Q: What does r²SCAN give for rhombohedral Nb3Mo3SnSi (R3)?
A: The cell volume per atom is 16.5 A^3/atom.

Q: What does r²SCAN give for hexagonal FeCo7 (P-6m2)?
A: The cell volume per atom is 10.8 A^3/atom.

Q: What does r²SCAN give for Lu2Rh3Ge (R-3m)?
A: The cell volume per atom is 17.0 A^3/atom.

Task: estimate the r²SCAN result for hexagonal NaHf3N4 (P63/mmc).
Answer: cell volume per atom 12.4 A^3/atom